At the r2SCAN+rVV10 on r2SCAN geometries level, cleavage through a sheet of S on Cu sites in the (111) plane of Cu [Fm-3m] (6.03 S per nm² or 1 per 3 primitive cells of the plane, neutral cell, cut between atomic planes 2.06 Å apart) (remark: the same calculation in r2SCAN missed its lab check) shows a change in relaxed cleavage energy per sulfur atom (energy of segregation from the crystal to the cleaved surface, negative means embrittlement) of -1.62 eV and a relative change in relaxed W_sep vs. the pure crystal of -42.1 %.